DFT results

formula & symmetry & functional & remark & excess enthalpy over a mechanical mixture of P42/mnm SnO2 and P42/mnm VO2 [meV/atom] \\
\hline
VSn3O8 & Immm & DFT-HSE06 & doubtful: the cell and its end members may not have kept one structure & 10.85 \\